## amorphous InGaZnO4 (cooled at 270 K/ps), O atom (bonded to 1 In and 2 Ga; 2.55 Å from the defect) at an O vacancy holding one H (charge -1; as H on metal; the missing O was bonded to 1 In, 1 Ga and 2 Zn; nearest metals Ga at 1.9 Å, Zn at 2.1 Å, In at 2.3 Å, Ga at 2.4 Å and Zn at 2.5 Å)
r²SCAN results
remark: not checked against measurements; a learned potential made the glass; metals trap two of the electrons, and in HSE06 such forms are almost never as stable as charge +1; without the cell's charged background, about 0.2 eV higher per unit of positive charge; with the core hole its sign may differ
ΔE_B(O 1s, initial state) with respect to the pristine-film O average: -0.05 eV
initial-state contribution to the O 1s binding energy shift, referenced to the same atom with no defect present: 0.15 eV